crystal & symmetry & case & theory & remark & result \\
\hline
Ru & P63/mmc, #194 & in biaxial tension in (11-20), equal strains in the plane, free along its normal & RPBE & past the first instability in r2SCAN & mean in-plane Cauchy stress at a biaxial strain of 8% 34.6 GPa; mean in-plane Cauchy stress at a biaxial strain of 10% 38.6 GPa; mean in-plane Cauchy stress at a biaxial strain of 12% 41.1 GPa; mean in-plane Cauchy stress at a biaxial strain of 14% 41.9 GPa; mean in-plane Cauchy stress at a biaxial strain of 15% 41.8 GPa; mean in-plane Cauchy stress at a biaxial strain of 16% 39.0 GPa \\
aluminum arsenide AlAs & F-43m, #216 & in biaxial tension in (111), equal strains in the plane, free along its normal & RPBE & - & mean in-plane Cauchy stress at a biaxial strain of 0.8% 1.14 GPa; mean in-plane Cauchy stress at a biaxial strain of 2% 2.72 GPa; mean in-plane Cauchy stress at a biaxial strain of 4% 5.05 GPa; mean in-plane Cauchy stress at a biaxial strain of 6% 6.96 GPa; mean in-plane Cauchy stress at a biaxial strain of 8% 8.49 GPa; mean in-plane Cauchy stress at a biaxial strain of 10% 9.68 GPa \\
TaAl3 & I4/mmm & D022 structure, in biaxial tension in (001), equal strains in the plane, free along its normal & PBEsol & - & mean in-plane Cauchy stress at a biaxial strain of 0.8% 2.59 GPa; mean in-plane Cauchy stress at a biaxial strain of 2% 6.09 GPa; mean in-plane Cauchy stress at a biaxial strain of 4% 11.0 GPa; mean in-plane Cauchy stress at a biaxial strain of 6% 14.8 GPa; mean in-plane Cauchy stress at a biaxial strain of 8% 17.7 GPa; mean in-plane Cauchy stress at a biaxial strain of 10% 19.8 GPa \\
Nb-Al compound NbAl3 & I4/mmm, #139 & D022 structure, in biaxial tension in (100), equal strains in the plane, free along its normal & RPBE & - & mean in-plane Cauchy stress at a biaxial strain of 0.8% 1.97 GPa; mean in-plane Cauchy stress at a biaxial strain of 2% 4.67 GPa; mean in-plane Cauchy stress at a biaxial strain of 4% 8.49 GPa; mean in-plane Cauchy stress at a biaxial strain of 6% 11.5 GPa; mean in-plane Cauchy stress at a biaxial strain of 8% 13.7 GPa \\